DFT results

Within transition-state theory on ωB97M-V//PBE0-D3(BJ), the gas-phase reaction CrO2Cl2 + H2O → CrO2Cl(OH) + HCl (remark: not checked against measurements; the barrier from the reactants' complex may be much higher) is found to have a log10 of the rate per molecule in s⁻¹ at a co-reactant partial pressure of 100 Pa and 200 °C of -6.3, a log10 of the rate per molecule in s⁻¹ at a co-reactant partial pressure of 100 Pa and 300 °C of -4.7 and a log10 of the rate per molecule in s⁻¹ at a co-reactant partial pressure of 100 Pa and 400 °C of -3.6.